Calculated properties

DD-PBE0 on HSE06 geometries predicts that a nearest-neighbor V_O–V_O pair in baddeleyite (zirconium oxide) (charge +1, spin 1/2, on the O site with 4 Zr at a mean 2.21 Å and the O site with 3 Zr at a mean 2.09 Å, about C1 symmetry, nucleus: Zr with 6 O at 2.05 to 2.18 Å, 4.14 Å from the atom with the most spin) (remark: hardly checked against measurements for such a metal; the orbital term is left out, and may be large; the isotropic part lacks core polarization) has a b(⁹¹Zr) (axial hf coupling, A∥ = a + 2b) of -8.88 MHz.